First-principles data

Compound	Case	Method	Remark	Segregation energy to the free surface, referenced to a substitutional solute in bulk Cu, most favourable site on either fracture surface (negative favours segregation) [eV]
Ar dopant at the fcc-Cu Σ17[001](410) STGB	one solute atom per 0.79 nm²	r2SCAN	not checked against measurements	-6.05